1. tetragonal La5AgIn4 (P4/mmm, tetragonal), (101) surface, 10.9 Å thick: HSE12 (remark: doubtful: it includes the strain energy of another functional's geometry) specific surface energy 1.10 J/m^2
2. tetragonal Au4In2SnSb (I4/mmm, tetragonal), (100) surface, 14.0 Å thick: r2SCAN+D3(BJ)+SOC (remark: doubtful: it includes the strain energy of another functional's geometry) specific surface energy 0.77 J/m^2
3. orthorhombic Y3Pt (Pnma, orthorhombic), (100) surface, 7.0 Å thick: GGA-PBEsol specific surface energy 1.12 J/m^2
4. Pt5Pd4 (Immm), (010) surface, 12.4 Å film: MACE-MPA-0 (machine-learned potential) specific surface energy 1.96 J/m^2
5. tetragonal MgCd4Se5 (I-4, tetragonal), (100) surface, 4.8 Å thick: r²SCAN specific surface energy 0.55 J/m^2
6. rhombohedral Sc4C2F (R-3m, rhombohedral), (11-20) surface, 4.9 Å thick: HISS (remark: doubtful: it includes the strain energy of another functional's geometry) specific surface energy 1.86 J/m^2
7. hexagonal La2Cu3Al (P63/mmc, hexagonal), (10-10) surface, 4.8 Å thick: GGA-PBEsol specific surface energy 1.07 J/m^2
8. tetragonal HfZrTi2As2 (I4mm, tetragonal), (100) surface, 5.6 Å thick: HISS (remark: doubtful: it includes the strain energy of another functional's geometry) specific surface energy 2.16 J/m^2
9. orthorhombic IrNiGe2 (Pmc21, orthorhombic), (010) surface, 11.9 Å thick: LDA (VWN) (remark: doubtful: it includes the strain energy of another functional's geometry) specific surface energy 2.59 J/m^2
10. rhombohedral Ba2PI (R-3m, rhombohedral), (11-20) surface, 4.7 Å thick: r²SCAN specific surface energy 0.46 J/m^2
11. tetragonal Hf2WGa2 (P4/mbm, tetragonal), (100) surface, 10.3 Å thick: r²SCAN specific surface energy 2.61 J/m^2
12. Sc2ZrNiAu2Al3 (Amm2), (010) surface, 18.7 Å film: HSE (remark: doubtful: it includes the strain energy of another functional's geometry) specific surface energy 1.75 J/m^2